## c-Si, defect pair of a substitutional C dopant and a substitutional Al dopant (C$_{Si}$–Al$_{Si}$), charge -1, C3v symmetry, local vibrational mode: the 2nd highest of 2
DFT (r2SCAN) results
proportion of the vibrational mode's kinetic energy localised on the carbon of the defect: 0.80
proportion of the vibrational mode's kinetic energy localised on the aluminum of the defect: 0.08
fraction of the mode's kinetic energy on a Si atom 1.97 Å from the defect's C atom (largest fraction among 3 such atoms): 0.03
squared amplitude of the normalized mass-weighted eigenvector on a Si atom 1.97 Å from the defect C, 2nd largest of 3 such values: 0.03
mode KE fraction on one Si at 1.97 Å from defect C (3rd highest of 3 values): 0.03
vibration angle of the defect's C atom from a ⟨111⟩ direction: 3 degrees

## baddeleyite-type HfO$_{2}$, defect pair of a H interstitial defect and a H interstitial defect (H$_{i}$–H$_{i}$), charge 0, C1 symmetry, local vibrational mode: the 4th highest of 4, mainly a rattling of the whole H2 molecule
DFT (r2SCAN) results
fractional contribution to the mode's kinetic energy from the defect's other hydrogen atom: 0.57
fraction of the mode's kinetic energy on one of the two H atoms of the defect: 0.37

## 4H-SiC [#186], defect pair of an O interstitial defect and interstitial C (O$_{i}$–C$_{i}$), 4H polytype, charge +1, Cs symmetry, local vibrational mode: the 3rd highest of 4
DFT (r2SCAN) results
proportion of the vibrational mode's kinetic energy localised on the oxygen of the defect: 0.61
fraction of the mode's kinetic energy on a C atom 1.47 Å from the defect's O atom: 0.09
proportion of the vibrational mode's kinetic energy localised on the carbon of the defect: 0.09
fraction of the mode's kinetic energy on a Si atom 1.66 Å from the defect's O atom: 0.07
proportion of the vibrational mode's kinetic energy localised on one carbon atom 1.43 Å from the defect's carbon: 0.05
fraction of the mode's kinetic energy on a Si atom 1.72 Å from the defect's C atom: 0.03

## β-Si$_{3}$N$_{4}$, defect pair of a H interstitial defect and Ti incorporated on the Si sublattice (H$_{i}$–Ti$_{Si}$), charge +1, C1 symmetry, local vibrational mode: the 2nd highest of 4, a bend or wag of H across its bond to N
DFT (r2SCAN) results
proportion of the vibrational mode's kinetic energy localised on the hydrogen of the defect: 0.92
fractional contribution to the kinetic energy of the mode from one nitrogen atom located 1.07 Å from the defect hydrogen: 0.05
polar angle θ of the displacement relative to c (defect H): 90 degrees

## monoclinic InGaZnO$_{4}$ [#10], N incorporated on the O sublattice (N$_{O}$), Ga and Zn ordered in rows, charge +4, C1 symmetry, local vibrational mode: the 2nd highest of 3 found about its light atoms, an asymmetric O-N-O stretch
DFT (r2SCAN) results
remark: further local modes may be missing
proportion of the vibrational mode's kinetic energy localised on the nitrogen of the defect: 0.62
fractional contribution to the kinetic energy of the mode from one oxygen atom located 1.38 Å from the defect nitrogen: 0.20
fractional contribution to the kinetic energy of the mode from one oxygen atom located 1.35 Å from the defect nitrogen: 0.14

## monoclinic HfZrO$_{4}$ [#7], defect pair of a H interstitial defect and Si incorporated on the Hf sublattice (H$_{i}$–Si$_{Hf}$), polar orthorhombic phase, Hf and Zr in alternate (001) planes, charge -1, C1 symmetry, local vibrational mode: the 5th highest of 6, mainly a stretch of O-Si
DFT (r2SCAN) results
mode kinetic energy fraction on O at 1.66 Å from the defect Si atom (higher value of 2 such neighbors): 0.56
proportion of the vibrational mode's kinetic energy localised on the silicon of the defect: 0.26
KE(O)/KE(mode) for O at 1.66 Å from defect Si (lower ratio of 2 such atoms): 0.09

## hexagonal GaN, defect pair of a H interstitial defect and Mg incorporated on the Ga sublattice (H$_{i}$–Mg$_{Ga}$), charge 0, Cs symmetry, local vibrational mode: the highest of 4, mainly a stretch of N-H
DFT (r2SCAN) results
proportion of the vibrational mode's kinetic energy localised on the hydrogen of the defect: 0.94
fractional contribution to the kinetic energy of the mode from one nitrogen atom located 1.03 Å from the defect hydrogen: 0.07
polar angle θ of the displacement relative to c (defect H): 71 degrees

## alpha-quartz SiO$_{2}$, defect pair of C incorporated on the Si sublattice and B incorporated on the Si sublattice (C$_{Si}$–B$_{Si}$), charge 0, C1 symmetry, local vibrational mode: the 3rd highest of 6
DFT (r2SCAN) results
proportion of the vibrational mode's kinetic energy localised on the boron of the defect: 0.51
fractional contribution to the kinetic energy of the mode from one oxygen atom located 1.38 Å from the defect boron: 0.13
mode kinetic energy fraction on O at 1.36 Å from the defect B atom (higher value of 2 such neighbors): 0.12
KE(O)/KE(mode) for O at 1.36 Å from defect B (lower ratio of 2 such atoms): 0.12
polar angle θ of the displacement relative to c (defect B): 62 degrees

## cubic C [#227], defect pair of a H interstitial defect and a substitutional Si dopant (H$_{i}$–Si$_{C}$), charge -1, C3v symmetry, local vibrational mode: the highest of 2, mainly a stretch of Si-H
DFT (r2SCAN) results
proportion of the vibrational mode's kinetic energy localised on the hydrogen of the defect: 0.97
vibration angle of the defect's H atom from a ⟨111⟩ direction: 1 degrees

## cubic In$_{2}$O$_{3}$, defect pair of an In-site vacancy and N incorporated on the O sublattice (V$_{In}$–N$_{O}$), charge +4, C1 symmetry, local vibrational mode: the 2nd highest of 6 found about its light atoms
DFT (r2SCAN) results
remark: further local modes may be missing
proportion of the vibrational mode's kinetic energy localised on the nitrogen of the defect: 0.62
fractional contribution to the kinetic energy of the mode from one oxygen atom located 1.24 Å from the defect nitrogen: 0.19
fractional contribution to the kinetic energy of the mode from one oxygen atom located 1.23 Å from the defect nitrogen: 0.15
fractional contribution to the kinetic energy of the mode from one oxygen atom located 1.30 Å from the defect nitrogen: 0.03
vibration angle of the defect's N atom from a ⟨111⟩ direction: 17 degrees